At the r2SCAN level, orthorhombic Mn$_{9}$Fe$_{11}$Ge$_{12}$ (No. 38) shows a formation energy from the elements of -0.1 eV/atom.
According to r2SCAN, trigonal LiHf$_{2}$ZrS$_{6}$ (No. 162) has a crystal density of 5.01 g/cc, a decomposition energy (negative if stable) of 16 meV atom⁻¹, a crystal binding energy relative to isolated atoms of 5.56 eV/atom and an electronic DOS g(E$_{F}$) of 0.32 per eV per atom.
At the r2SCAN+rVV10 level, Li2Ba2AgAsTe2 (P63mc, No. 186) shows a crystal density of 5.16 g/cc, a decomposition energy (negative if stable) of 41 meV atom⁻¹ and a crystal binding energy relative to isolated atoms of 3.66 eV/atom.
According to HSE06, trigonal Hf$_{3}$CoIrCuInSb$_{2}$ (No. 156) has a calculated electronic band gap of 0.9 eV.
According to r2SCAN, rhombohedral Co$_{3}$RuPd$_{2}$ (No. 160) has a bulk elastic modulus of 209 GPa.
At the r2SCAN+rVV10 level, tetragonal Sc$_{2}$HfTe$_{2}$ (No. 139) shows a bulk elastic modulus of 42 GPa.
According to r2SCAN, TiOs3Si2 (P-3m1) has a V/N of 13 Å³/atom.
At the r2SCAN+rVV10, against HSE06's band edges level, interstitial H in B2SeS (R3m) shows a donor ionization energy of 1.56 eV, an acceptor ionization energy ΔE$_{A}$ from the valence band edge of 1.23 eV, an energy separation between the deepest defect level and the nearest band edge of 1.23 eV and a formation energy of H_i⁺ at the VBM of 1.39 eV.
According to HSE06, orthorhombic K$_{2}$P$_{3}$ (No. 69) has a calculated direct band gap of 1.27 eV.
According to r2SCAN, rhombohedral Sr$_{2}$P (No. 166) (remark: the magnetic order is undecided) has a net magnetic moment μ of 0.3 μB per atom.
At the r2SCAN level, rhombohedral NaMn$_{3}$O$_{7}$ (No. 148) (remark: the magnetic order is undecided) shows a net magnetic moment μ of 0.7 μB per atom.
At the r2SCAN level, tetragonal FeNi$_{2}$Zn (No. 123) shows a crystal density of 8.59 g/cc, a decomposition energy (negative if stable) of 72 meV atom⁻¹, a crystal binding energy relative to isolated atoms of 3.97 eV/atom and an electronic DOS g(E$_{F}$) of 0.75 per eV per atom.
According to r2SCAN, TlCo2O4 (P21/m) (remark: the magnetic order is undecided) has a net magnetic moment μ of 0.0 μB per atom.
According to the Bethe-Salpeter equation (on r2SCAN's bands), Mg26SnSe27 (F-43m) has a S$_{1}$ exciton binding energy (BSE) of 0.330 eV and an E(S$_{1}$) − E(T$_{1}$) of 531.2 meV.
At the LDA against the same mixture relaxed again level, hexagonal Be$_{3}$ScN$_{3}$ (No. 194) (compare: mixture) shows a LDA energy relative to the mixture of competing phases of 77 meV atom⁻¹.
At the r2SCAN+rVV10 level, monoclinic Tl$_{2}$HgCdInTa$_{3}$O$_{14}$ (No. 15) shows a V/N of 13 Å³/atom.